Be2B2O5 [Cmc21, orthorhombic], temperature: 900
functional: r²SCAN
maximum directional lattice thermal conductivity at 900 K from the Boltzmann transport equation with r2SCAN: 20.42 W/m-K
r2SCAN-BTE orientationally averaged lattice thermal conductivity at 900 K in the isotopically pure limit: 15.09 W/m-K
four-phonon scattering rate of heat-carrying phonons normalized to their total rate at 900 K (Boltzmann equation, r2SCAN functional): 8.0 %
phonon mean-free-path at a normalised accumulated thermal conductivity of 0.5 at 900 K (Peierls–Boltzmann equation, r²SCAN): 23.0 nm
κ_lat along the a axis at 900 K from the phonon Boltzmann equation in r2SCAN: 11.06 W/m-K
BTE-calculated b-direction phonon thermal conductivity κph at 900 K in r2SCAN: 13.61 W/m-K

SiB4O8 [C2], temperature: 900
functional: r²SCAN
maximum directional lattice thermal conductivity at 900 K from the Boltzmann transport equation with r2SCAN: 16.69 W/m-K
r2SCAN-BTE orientationally averaged lattice thermal conductivity at 900 K in the isotopically pure limit: 12.90 W/m-K
four-phonon scattering rate of heat-carrying phonons normalized to their total rate at 900 K (Boltzmann equation, r2SCAN functional): 13.9 %
phonon mean-free-path at a normalised accumulated thermal conductivity of 0.5 at 900 K (Peierls–Boltzmann equation, r²SCAN): 27.3 nm
κ_lat along the a axis at 900 K from the phonon Boltzmann equation in r2SCAN: 16.36 W/m-K
BTE-calculated b-direction phonon thermal conductivity κph at 900 K in r2SCAN: 11.64 W/m-K